Calculated properties

The $\mathrm{Ni_{B}}$ defect in c-BN (charge -1, spin 1, about Cs symmetry, nucleus: Ni with 4 N at 1.81 to 1.82 Å, part of the defect and with the most spin) was studied in r2SCAN on HSE06 geometries (remark: transition-metal guests' couplings missed their lab check; much of the isotropic part may be the PAW potential's error; the orbital term is left out, and may be large), where its A$_{iso}$(⁶¹Ni) equals 33.7 MHz.

vacancy-compensated antipolar Pbca-HfO$_2$ (12.5 cation% La, 6.25 cation% Si, 3.12% of O sites vacant) (zero pressure, one Hf$_{26}$La$_4$Si$_2$O$_{62}$ SQS) was studied in r2SCAN+rVV10, where its ECN(La) equals 7.1, its average bond length of La equals 2.427 Å, its ECN(Hf) equals 6.4, its average bond length of Hf equals 2.124 Å, its ECN(Si) equals 4.4 and its average bond length of Si equals 1.692 Å.

The ($\mathrm{Ge_{Ga}}$ + $\mathrm{F_{N}}$) complex in α-GaN (total magnetic moment 0 μB for q = +3 and 1 μB for q = +2) was studied in HSE06 (remark: one charge is never the lowest (negative U); the pair isn't bound at some charges; one vibration describes it poorly; such values missed their lab check), where its Huang–Rhys factor in charge state +3, starting from the geometry of charge state +2 equals 39, its effective harmonic phonon energy of the q = +3 potential energy curve in the +3/+2 configuration coordinate diagram equals 35 meV and its effective harmonic phonon energy of the q = +2 potential energy curve in the +3/+2 configuration coordinate diagram equals 32 meV.

Within harmonic transition-state theory on r2SCAN+rVV10//rev-vdW-DF2, the reaction Ni(iPr-amd)2* → Ni(iPr-amd)* + iPr-amd* on Al/Ni-terminated NiAl(110) precovered with 4.9 C2H5 per nm² (1.64 nm² cell, iPr-amd: N,N'-diisopropylacetamidinate) (remark: the same calculation in rev-vdW-DF2 missed its lab check on clean surfaces' barriers; the barrier may be too high, as the path starts above the reactants' lowest state; may be too fast, as any rise to the separated fragments isn't counted) is found to have a lg(k$_{fwd}$/s⁻¹) at 200 °C of -18.2, a lg(k$_{fwd}$/s⁻¹) at 300 °C of -12.8, a lg(k$_{fwd}$/s⁻¹) at 400 °C of -9.0 and a log10 γ (reaction probability per gas-phase collision with the surface, no blocking by the layer, 300 °C) of -23.7.

Within r²SCAN, an O atom (bonded to 1 In and 3 Ga; 2.36 Å from the defect) at an O vacancy (charge 0; the missing O was bonded to 1 In, 1 Ga and 2 Zn; nearest metals Zn at 1.7 Å, In at 1.7 Å, Zn at 1.8 Å, Ga at 2.4 Å and Ga at 3.6 Å) in In-Ga-Zn oxide (amorphous, 1:4:1 metal atomic ratio) (remark: such values missed their lab check; a learned potential made the glass) is found to have a ¹⁷O quadrupolar coupling constant C_Q of 4.08 MHz and an asymmetry parameter η of the electric field gradient tensor of 0.88.

Within PBE0-D3(BJ) on r2SCAN+rVV10 geometries, the reaction Sn-O + NH3 → Sn-NH2 + H-O of one molecule with one Sn-O bond in ZnSnO$_3$ with an amorphous structure (attack at the Sn of one SnO6 unit, on a typical 2.03 Å bond whose leaving O is linked to 1 Zn and 2 Sn at 106° and 128° to it) (remark: a learned potential made the glass; a higher saddle may lie on the way) is found to have a calculated E$_{LUMO}$ − E$_{HOMO}$ at Γ for the TS cell of 3.02 eV.

Within r2SCAN+rVV10, the reaction Al-N + H2 → Al-H + H-N of one molecule with one Al-N bond in amorphous Al3O3N (at one 1.92 Å bond picked for a low transition state, with the attacked Al bonded to 1 O and 3 N, and the leaving N to 4 Al at angles of 101°, 106° and 133° to the bond, before the molecule comes) (remark: a learned potential made the glass) is found to have a Bader charge on Al at the site of attack of 2.42 e and a net Bader charge on the departing N of -2.39 e.

Within HSE06, an O vacancy with added NH near the interface of amorphous Al2O3 on β-Ga2O3(-201) (1.1 Å into the amorphous Al2O3 from interface 1) (remark: one site in one model; the passivant doesn't stay bonded at the defect; its depth differs with its charge; this method missed its lab check) is found to have an isotropic part of the 14N hyperfine tensor at the atom with the largest spin, charge state +5 of 42.7 MHz.

Within DD-r2SCAN, the $\mathrm{B_{Mg}}$ defect in MgO (space group Fm$\bar{3}$m) (total magnetic moment 1 μB for q = 0 and 0 μB for q = -1) (remark: a lower electronic state was found; one vibration describes it poorly; such barriers missed their lab check, and real ones can be far lower) is found to have a classical electron capture barrier at charge 0 from the configuration coordinate diagram of 0.36 eV and a Marcus barrier height for electron trapping at the defect with charge 0 of 0.20 eV.

A Ga atom (bonded to 4 O; 3.93 Å from the defect) at an O vacancy (charge 0; the missing O was bonded to 3 In and 1 Ga; nearest metals Ga at 1.6 Å, In at 2.1 Å, In at 2.6 Å, In at 2.6 Å and Ga at 3.6 Å) in amorphous indium gallium oxide with an atomic In:Ga ratio of 1:1 was studied in HSE06 on r2SCAN geometries (remark: such values missed their lab check; a learned potential made the glass), where its ⁷¹Ga C_Q equals 20.8 MHz.

Within r2SCAN molecular dynamics, the recoil ejection of MoF from the surface of monolayer of MoS$_2$ with S replaced by F at 2.9 per nm² (one trajectory at a recoil energy of 14.24 eV, collective outward-normal kick to MoF including bridging ligands, 5 Mo-S and 1 F-Mo surface bonds, Mo 1.53 Å below the highest atom, 1.40 nm² cell, 0 K) is found to have a max. MoF restoring force of 10.82 eV/Å, a height gain of the MoF at peak restoring force of 0.68 Å, an emission angle θ with respect to the surface normal as the MoF comes clear of 39 degrees, a lateral kinetic energy of MoF as it clears the surface of 0.37 eV, an internal (rotational + vibrational) kinetic energy of the ejected MoF as it comes clear of 0.19 eV and a lattice kinetic energy as the departing MoF clears the slab of 2.23 eV.

A Zn atom (bonded to 4 O at 1.93 to 2.04 Å) in amorphous indium zinc oxide with an atomic In:Zn ratio of 1:5 (pristine structure from quench run 5) was studied in r2SCAN with semicore states (remark: such values missed their lab check; a learned potential made the glass), where its electric quadrupole interaction constant C_Q(⁶⁷Zn) equals 30.2 MHz.